Calculated properties

r2SCAN+rVV10 with HSE06 band edges run on Cu2HgGeS4(001) grown on AlAs(100) finished: valence offset (film less substrate) = -0.84 eV, conduction offset (film less substrate) = -1.74 eV
hybrid DFT (HSE06) run on BeTe(110) grown on Ge(110) finished: valence offset (film less substrate) = -0.94 eV